First-principles data

Within r²SCAN, migration of F along a Σ3 [1-10](112) symmetric tilt grain boundary in fcc-Rh (remark: this method missed its lab check) is found to have an excess energy of F on a substitutional site over the most favorable F configuration there of 0.00 eV, a relative energy of the substitutional F–vacancy pair on Rh sites, referenced to the most stable F state there of 0.87 eV and an energy of interstitial F above the most favourable F configuration there of 0.40 eV.